Calculated properties

optPBE-vdW predicts that a neutral Pt-on-Rh antisite in V2RhPt [Cmmm] (32-atom cell, from the pure elements) (remark: doubtful: it includes the strain energy of another functional's geometry) has an energy of formation of -0.35 eV.

MACE-MPA-0 (machine-learned potential) gives a neutral vacant Al site in Sr3NiAl3Ge2 [P31m] (27-atom cell, from the pure elements) an energy of formation of 0.93 eV.

PET-MAD-S 1.6 (machine-learned potential) gives neutral interstitial C in ilmenite CdSnO3 [R-3] (40-atom cell, from the pure elements) an energy of formation of 4.96 eV.

DFT (LDA) predicts that a neutral Mg-on-Y antisite in MgY2Cu2 [P4/mbm] (30-atom cell, from the pure elements) (remark: doubtful: it includes the strain energy of another functional's geometry) has an energy of formation of 0.91 eV.

DFT (r2SCAN) gives a neutral vacant vanadium site (site 1 of 2) in V2HfTa2C5 [R3m] (40-atom cell, from the pure elements) an energy of formation of 4.79 eV.

PET-MAD-S 1.6 (machine-learned potential) gives a neutral vacant Ga site (next to 4 N) in Ga3N2P [I-4m2] (30-atom cell, from the pure elements) an energy of formation of 4.88 eV.

DFT-PBEsol gives a neutral Zr-on-Ag antisite in ZrAu6Ag [C2/m] (32-atom cell, from the pure elements) an energy of formation of -1.40 eV.

MACE-MPA-0 (machine-learned potential) predicts that a neutral vacant P site (next to 2 Al and 2 In) in In2Al2N3P [Pm] (32-atom cell, from the pure elements) has an energy of formation of 0.88 eV.

SevenNet-l3i5 (machine-learned potential) gives a neutral vacant S site (next to 3 Mg and 1 Zn) in ordered Mg0.4Hg0.2Zn0.4S [Cm] (30-atom cell, from the pure elements) an energy of formation of 4.27 eV.

DFT (r2SCAN) gives the neutral Ge self-interstitial in GeSi2 [Pm] (24-atom cell, Si-rich) (remark: doubtful) an energy of formation of 3.99 eV.

DFT (r2SCAN) gives a neutral He interstitial in Cs2LiMnH6 [P-3] (30-atom cell, from the pure elements) an energy of formation of 0.41 eV.

hybrid DFT (HSE06) predicts that a neutral Te-on-Ti antisite (7-fold site) in Ti2Te3 [R-3] (30-atom cell, Te-rich) (remark: doubtful: it includes the strain energy of another functional's geometry) has an energy of formation of 2.10 eV.

PET-MAD-S 1.6 (machine-learned potential) predicts that a neutral vacant Si site in Sr5Si2As [I4/mcm] (32-atom cell, from the pure elements) has an energy of formation of 2.08 eV.

DFT (r2SCAN) gives a neutral Sc-on-Cr antisite in ScCrS3 [R-3] (30-atom cell, from the pure elements) an energy of formation of -2.77 eV.

DFT (r2SCAN) predicts that a neutral vacant P site (site 3 of 8) in ordered In0.75Ga0.25P [R3m] (48-atom cell, from the pure elements) (remark: doubtful: it includes the strain energy of another functional's geometry) has an energy of formation of 2.74 eV.

optB88-vdW gives a neutral vacant In site (site 1 of 4) in In2GaP2As [Cm] (36-atom cell, from the pure elements) (remark: doubtful: it includes the strain energy of another functional's geometry) an energy of formation of 3.79 eV.